DFT results

Task: estimate the PBEsol result for tetragonal Fe3Pt2Ni3 (P4mm).
Answer: atomic volume 12.1 A^3/atom